[r²SCANh] SO2 (space group Ama2): calculated smallest valence-to-conduction band gap at the same k-point = 6.010 eV